Q: What does r2SCAN meta-GGA give for MgAl2GeN4 [No. 121]?
A: The distance to the next valence band is 0.00 eV.